r2SCAN+rVV10 run on KErS₂ (101̄4) covered by LaYO₃ (100) finished: work of separation = 1.00 J/m², shortest distance across = 2.13 Å, interface dipole = -0.127 eV
r2SCAN+rVV10 run on ScN (100) covered by NaCl (100) finished: work of separation = 0.327 J/m², shortest distance across = 2.73 Å, interface dipole = -0.499 eV
r2SCAN+rVV10 run on R-3m Ti5Al2C3(0001) on 4H SiC(0001)B, fit 2 (remark: this method failed a lab check: work of separation) finished: work of separation = 6.21 J/m²
r2SCAN+rVV10 run on TiN (110) with a W (110) overlayer finished: work of separation = 3.93 J/m², work of adhesion (at most twice the metal's surface energy) = 3.93 J/m², contact angle = 89.7 degrees, spacing = 1.79 Å
r2SCAN+rVV10 run on ZnV₂O₆ (201) covered by body-centered cubic W (110) (remark: this method failed a lab check: work of separation) finished: work of separation = 2.59 J/m²
r2SCAN+rVV10 run on CuCrO₂ (11̄02) covered by NaCl (100) finished: work of separation = 0.475 J/m², shortest distance across = 2.35 Å, interface dipole = -0.831 eV
r2SCAN+rVV10 run on Pt (100) covered by SrRuO₃ (010) finished: work of separation = 2.51 J/m², shortest distance across = 2.01 Å, contact potential = -1.03 eV
r2SCAN+rVV10 run on R-3c InF3(01-12) on R-3c AlF3(10-11) finished: work of separation = 1.14 J/m², shortest distance across = 1.73 Å, interface dipole = -2.53 eV
r2SCAN+rVV10 run on SnO₂ (101) covered by Sb₂Te (0001) (remark: this method failed a lab check: work of separation) finished: work of separation = 0.631 J/m²
r2SCAN+rVV10 run on Ta₂AgS₄ bilayer (remark: this method failed a lab check: work of separation) finished: work of separation = 0.402 J/m²
r2SCAN+rVV10 run on Be₂C (111) covered by SiC (111)B [F4̄3m] finished: work of separation = 2.71 J/m², shortest distance across = 1.75 Å, interface dipole = -0.116 eV
r2SCAN+rVV10 run on HfO₂ (001) [Pbca] covered by t-ZrO₂ (001), lattice match 2 finished: work of separation = 3.55 J/m², shortest distance across = 2.07 Å, interface dipole = -0.537 eV
r2SCAN+rVV10 run on AlGaN₂ (100) [wurtzite (11-20)] covered by TaO₂ (100) (remark: this method failed a lab check: work of separation) finished: work of separation = 3.03 J/m²
r2SCAN+rVV10 run on triclinic HfZrO₄ (001) [baddeleyite (001)] covered by ScN (100) finished: work of separation = 1.73 J/m², shortest distance across = 2.01 Å, interface dipole = -1.73 eV
r2SCAN+rVV10 run on Ti₃Al (0001) covered by Pt (111) finished: work of separation = 6.51 J/m², shortest distance across = 2.61 Å, contact potential = 1.38 eV
r2SCAN+rVV10 run on BaSnO₃ (100) covered by TiAl (110) (remark: this method failed a lab check: work of separation) finished: work of separation = 3.09 J/m²